Calculations on a sheet of AgP2VS6 with DFT-PBEsol (remark: not the ground state) yield a DOS within ~0.4 eV of E$_{F}$ of 0.303 states/eV per atom, a DOS spin polarization near E$_{F}$ of 20.25 % and a largest atomic spin magnetic moment of 1.148 μB.
With DFT-HSE06, we obtain for Li incorporated on the Au sublattice (Li$_{\mathrm{Au}}$) in cobalt gold silicide (Co$_{2}$AuSi$_{4}$) (R$\bar{3}$m) (1 in every 4 substituted) a DOS within ~0.4 eV of E$_{F}$ of 0.294 states/eV per atom.
Calculations on C incorporated on the N sublattice (C$_{\mathrm{N}}$) (site 4 of 8) in niobium molybdenum nitride (NbMo$_{3}$N$_{4}$) (P3m1) (x_C = 12.5%) with AM05 yield a DOS within ~0.4 eV of E$_{F}$ of 0.419 states/eV per atom.
With SCAN+rVV10, we obtain for intermetallic Ti$_{2}$AgAl$_{3}$ (Amm2) a DOS within ~0.4 eV of E$_{F}$ of 0.523 states/eV per atom, a DOS spin polarization near E$_{F}$ of -2.36 % and a largest atomic spin magnetic moment of 0.562 μB.
Calculations on the (100) intermetallic IrIn$_{3}$ surface (Pnma) (7.5-Å-thick slab) with DFT-PBEsol yield a DOS within ~0.4 eV of E$_{F}$ of 0.496 states/eV per atom.
With DFT-PBEsol, we obtain for Sr4Cr3O10 (I4/mmm) (remark: not the ground state) a DOS within ~0.4 eV of E$_{F}$ of 0.465 states/eV per atom, a DOS spin polarization near E$_{F}$ of 85.62 % and a largest atomic spin magnetic moment of 1.637 μB.
Calculations on a neutral Ir antisite on the Rh site (Ir$_{\mathrm{Rh}}$) in intermetallic Ir$_{3}$Rh (P4/mmm) (supercell of 32 atoms) with MVS yield a DOS within ~0.4 eV of E$_{F}$ of 0.942 states/eV per atom.
With DFT-HSE06, we obtain for Sr incorporated on the Ca sublattice (Sr$_{\mathrm{Ca}}$) in calcium rhodium silver nitride (Ca$_{2}$RhAgN) (P4/mmm) (1 in every 12 substituted) a DOS within ~0.4 eV of E$_{F}$ of 0.314 states/eV per atom.
With r2SCAN+rVV10+SOC, we obtain for Se incorporated on the P sublattice (Se$_{\mathrm{P}}$) in barium bismuth phosphide (Ba$_{5}$Bi$_{2}$P) (P$\bar{1}$) (1 in every 4 substituted) a DOS within ~0.4 eV of E$_{F}$ of 0.613 states/eV per atom.
With HISS, we obtain for Si incorporated on the As sublattice (Si$_{\mathrm{As}}$) in Zr$_{3}$CAs (Cmcm) (1 in every 6 substituted) a DOS within ~0.4 eV of E$_{F}$ of 0.335 states/eV per atom.
With BEEF-vdW, we obtain for As incorporated on the Ge sublattice (As$_{\mathrm{Ge}}$) (next to 2 Ge and 2 Sn) in ordered Sn$_{0.5}$Ge$_{0.5}$ (P$\bar{4}$m2) (1 in every 16 substituted) a DOS within ~0.4 eV of E$_{F}$ of 0.174 states/eV per atom.
With DFT (LDA), we obtain for Si substituting for C in ZnC (P-3m1) (1 in 18) a DOS within ~0.4 eV of E$_{F}$ of 0.162 states/eV per atom.